First-principles data

r²SCAN run on diamond-cubic Ge, fluorine–aluminum defect pair (Fᵢ–Al_Ge), at the measured lattice, charge 0, C1 but nearly Cs symmetry, atom: the defect's F, with 1 Al and 1 Ge as neighbours (remark: the cell may be too small) finished: valence angle ∠(Al–F–Ge) = 147 deg